First-principles data

| crystal | case | theory | remark | result |
|---|---|---|---|---|
| amorphous indium-zinc oxide (2:1 In:Zn) | O atom (bonded to 3 In and 1 Zn; 3.58 Å from the defect) at an O vacancy holding one H (charge +1; as H on metal; the missing O was bonded to 3 In; nearest metals In at 1.8 Å, In at 2.1 Å, In at 3.5 Å, In at 3.6 Å and In at 3.6 Å) | LAK on r2SCAN geometries | such values missed their lab check; a learned potential made the glass; includes a lasting rearrangement of the glass | C_Q(¹⁷O) 4.52 MHz |
| H–Ge(100)(2×1) with one Ge–H bond per dimer atom | Cl atom (in ClMoO2; bonded to Mo) of the adsorbed product of the step Ge-H* + MoO2Cl2 → Ge-MoO2Cl* + HCl, adsorbed at an areal density of 0.78/nm² | HSE06 ΔSCF on r2SCAN+rVV10 geometries | not checked against measurements; the product may have lower forms; less sure, as electrons probably drifted into a level that the hole pulls down | EB(Cl 2p3/2) − EB(Cl 2p3/2, Cl bonded to Mo in MoO2Cl2 gas) -2.75 eV |
| dissociative ionization of gaseous Ru(CO)4(N2) by electron impact to give Ru(CO)3(N2) + CO⁺ + 2 e⁻ | - | PBE0-D3(BJ)//ωB97X-D3(BJ) | not checked against measurements | thermochemical threshold at 0 K 15.23 eV |
| amorphous InGaZnO4 of low density (5.53 g/cm³) | Ga atom (bonded to 4 O at 1.84 to 1.89 Å), defect-free, quenched sample 6 | HSE06 on r2SCAN geometries | such values missed their lab check; a learned potential made the glass | C_Q (e²qQ/h) of ⁷¹Ga 20.4 MHz |
| transition state for H diffusion into Al/Sc-terminated Al3Sc(111) | hydrogen coverage 1.1 nm⁻², connecting the most favorable sites on the surface and at most 2.15 Å beneath it | rev-vdW-DF2 | - | maximum atomic displacement d_max in the host 0.27 angstrom; host-lattice strain energy 0.14 eV |
| corundum (Al2O3) | defect pair of C replacing Al and C replacing Al, charge +2, atom: O with 1 C at 1.27 Å and 2 Al at 1.96 to 2.21 Å, 1.3 Å from the defect | PBEsol ΔSCF on r2SCAN geometries | such values missed their lab check | O 1s core-electron binding energy shift (ΔCEBE) relative to the pristine lattice 2.64 eV |
| adlayer of Cp on Si-terminated C49-TiSi2(021) (axes a < c < b) | slab cell with a surface area of 1.9 nm² | r2SCAN+rVV10//rev-vdW-DF2 | not checked against measurements | average formation energy per adsorbed species at 0.5 per square nanometre, relative to CH4 and H2 in the gas phase 5.97 eV; average formation energy per adsorbed species at 1.1 per square nanometre, relative to CH4 and H2 in the gas phase 5.97 eV; average formation energy per adsorbed species at 1.6 per square nanometre, relative to CH4 and H2 in the gas phase 5.99 eV; average formation energy per adsorbed species at 2.1 per square nanometre, relative to CH4 and H2 in the gas phase 6.08 eV; average formation energy per adsorbed species at 2.6 per square nanometre, relative to CH4 and H2 in the gas phase 6.14 eV; average formation energy per adsorbed species at 3.2 per square nanometre, relative to CH4 and H2 in the gas phase 6.16 eV |
| subsurface interstitial H under the Al-terminated RuAl(100) surface | 1.4 H atoms/nm², most stable site 2.15 to 4.3 Å deep | rev-vdW-DF2 | this method missed its lab check on pure metals | absorption energy of H relative to ½ H2(g) (negative = exothermic) 0.42 eV; energy with respect to surface-adsorbed H 0.67 eV |